compound & theory & remark & energy change for attachment to the step from the lower terrace, relative to the terrace site [eV] \\
\hline
a single Al adatom at a B step (with a triangular microfacet), with Cu in every second site of its edge, of Al(111) & r2SCAN+rVV10 & the added element's arrangement is assumed & -0.736 \\
Ti monomer at an A step (square microfacet) on Os(0001) & PBEsol & - & -1.245 \\
isolated Mg adatom at the B-type step (triangular microfacet) on Ir(111) & r2SCAN+rVV10 & the program warned about an electronic state & -0.692 \\
isolated Ru adatom at the B-type step (triangular microfacet) on Re(0001) & PBEsol & - & -0.769 \\
Mn/Au(100), single adatom at a close-packed step & PBEsol & - & -0.255 \\
isolated Bi adatom at the B-type step (triangular microfacet) on Ag(111) & RPBE & - & -0.466 \\
a single Al adatom at a close-packed step of Nb(110) & r2SCAN+rVV10 & the program warned about an electronic state; the slab's magnetism may be an artefact & -1.075 \\